1. ruthenium substituted for nickel at the (111) twin boundary in MnP-structured NiSi, one impurity atom per 1.14 nm²: DFT-PBEsol (remark: not checked against measurements; the cut leaves faces that lie above the crystal's plain ones) Rice-Wang embrittlement energy per solute atom, signed negative for embrittlers and positive for cohesion enhancers, solute not redistributed after cleavage 0.98 eV
2. manganese impurity at the (11-24)[1-100] symmetric tilt boundary in hexagonal close-packed ruthenium, one impurity atom per 0.65 nm²: DFT-r2SCAN (remark: only its sign was checked against measurements; the host has moments that may be an artifact) solute-induced change in the work of separation per solute atom in the Rice-Wang model, lowest-energy site on either fracture surface (negative = embrittling) -0.83 eV, areal change in separation energy caused by the solute, for the most favorable site on either fracture surface -0.21 J m-2
3. Zn at the Σ3 (112)[1-10] symmetric tilt grain boundary in bcc W, one solute atom per 0.74 nm²: DFT-r2SCAN (remark: only its sign was checked against measurements) Rice-Wang embrittlement energy per solute atom, signed negative for embrittlers and positive for cohesion enhancers, solute not redistributed after cleavage -1.33 eV, Δ(2γ_int), solute left at its as-cleaved site -0.29 J m-2
4. Co solute atom at a CSL interface of Mo(110) and Ru(0001), 1.05 nm² of interface per solute atom, supercell with 15:16 surface cells, rotation angle 24.7°, in-plane strains in Ru of 3% and 0.9%: RPBE (remark: the same calculation in r2SCAN missed its lab check; an idealized interface, with no sites tried inside the Ru) change in ideal work of separation per segregant atom, Rice-Wang thermodynamic model, segregant on the Mo fracture surface (negative if embrittling) -0.04 eV